DFT results

With r2SCAN, we obtain for NiRhAs in P4/nmm a formation energy of -0.4 eV/atom. With r2SCAN, we obtain for Ru2IrO5 in C2/c a formation energy of -0.9 eV/atom.